Simulation summary

At the DFT-r2SCAN level, LuNi2Pb (Fm-3m) shows a net magnetization of 0.00 Bohr magnetons per atom.
According to DFT-r2SCAN, LuNbC2 (R-3m) has a net magnetization of 0.00 Bohr magnetons per atom.
At the DFT-HSE06 level, NaAlSnSe4 (I-4) shows a computed minimum direct band gap of 3.19 eV and a computed band gap including spin-orbit coupling of 3.06 eV.
According to DFT-PBE, CuLuBaSe3 (Cmcm) has a D_calc of 6.64 g/cc, a signed distance to the hull of all other phases (positive above) of -52 meV/atom and a cohesive energy (E_coh) of 4.46 eV/atom.